Q: What does r2SCAN give for amorphous Sn67In22Ga11 oxide (remark: a learned potential made the glass)?
A: The dielectric constant κ (static) is 15.592.

Task: estimate the r2SCAN result for amorphous Hf70Si16Zr8Al6 oxide (remark: a learned potential made the glass).
Answer: dielectric constant κ (static) 15.983

Q: What does r2SCAN give for amorphous Si75Zr25 oxynitride with 56% N (remark: a learned potential made the glass)?
A: The dielectric constant κ (static) is 9.956.

Task: estimate the r2SCAN result for non-crystalline Ge₀.₁₈Nb₀.₁₁La₀.₀₇Te₀.₆₄Ox (remark: a learned potential made the glass).
Answer: dielectric constant κ (static) 19.722

Task: estimate the r²SCAN+rVV10 result for amorphous Ge23Te44Se33 (remark: a learned potential made the glass).
Answer: static dielectric constant κ 17.4

Q: What does r2SCAN give for non-crystalline Si-Y-O-N (cation ratio Si:Y = 94:6, N/(N+O) = 0.78) (remark: a learned potential made the glass)?
A: The dielectric constant κ (static) is 8.190.

Q: What does r2SCAN give for non-crystalline Ge–Sb–Te–Se (28 at.% Ge, 19 at.% Sb, 28 at.% Te and 25 at.% Se) (remark: a learned potential made the glass)?
A: The dielectric constant κ (static) is 31.550.

Task: estimate the r2SCAN result for non-crystalline YScOx (Y:Sc = 62:38) (remark: a learned potential made the glass).
Answer: dielectric constant κ (static) 18.528

Q: What does r2SCAN give for non-crystalline Hf₀.₅₆Ta₀.₂₇Al₀.₁₇Ox (remark: a learned potential made the glass)?
A: The dielectric constant κ (static) is 15.441.

Q: What does r2SCAN give for non-crystalline Ge–Te–Se–S (37 at.% Ge, 30 at.% Te, 14 at.% Se and 19 at.% S) (remark: a learned potential made the glass)?
A: The dielectric constant κ (static) is 15.079.

Q: What does r2SCAN give for non-crystalline Si–As–Te–S (30 at.% Si, 35 at.% As, 12 at.% Te and 23 at.% S) (remark: a learned potential made the glass)?
A: The dielectric constant κ (static) is 11.729.

Task: estimate the r2SCAN result for amorphous Al53Mg47 oxynitride with 47% N (remark: a learned potential made the glass).
Answer: dielectric constant κ (static) 10.110

Q: What does r2SCAN give for non-crystalline Al₀.₃₈Hf₀.₃₇Si₀.₂₅Ox (remark: a learned potential made the glass)?
A: The dielectric constant κ (static) is 9.512.

Task: estimate the r2SCAN result for non-crystalline Si-Ba-Al-O-N (cation ratio Si:Ba:Al = 35:33:32, N/(N+O) = 0.24) (remark: a learned potential made the glass).
Answer: dielectric constant κ (static) 10.958

Task: estimate the r2SCAN result for amorphous Sn72Zn28 oxide (remark: a learned potential made the glass).
Answer: dielectric constant κ (static) 15.450

Q: What does r2SCAN give for non-crystalline Si-B-O-N (cation ratio Si:B = 92:8, N/(N+O) = 0.91) (remark: a learned potential made the glass)?
A: The dielectric constant κ (static) is 7.909.